Calculated properties

Within LAK + Boltzmann transport with a constant relaxation time, ZrCo2Si2 (I4/mmm) (r2SCAN structure) (remark: the same calculation in r2SCAN missed its lab check on Hall coefficients for a constant mean free path) is found to have a low-field ordinary Hall constant at 295 K for a field applied along the a direction (positive if hole-like) of 1.37 ×10⁻¹⁰ m³/C, an ordinary part of the weak-field Hall coefficient at 295 K for H//c (RH < 0 if electron-like) of 1.44 ×10⁻¹⁰ m³/C and an ordinary Hall coefficient R0 in the weak-field limit at 295 K, averaged over directions (negative for electron-like carriers) of 1.39 ×10⁻¹⁰ m³/C. Within DD-PBE0, interstitial O in amorphous In-Ga-Zn-O with an In:Ga:Zn atomic ratio of 1:1:2 (site relaxing to a peroxide at q = 0, d(O–Zn) = 1.96 Å and d(O–In) = 2.16 Å on the first O, d(O–Zn) = 2.00, 2.25 Å on the second) (remark: a learned potential made the glass; not checked against measurements, and a related check on crystals missed; a single hole may be bound too weakly; one site in one model) is found to have a U_eff of -1.02 eV.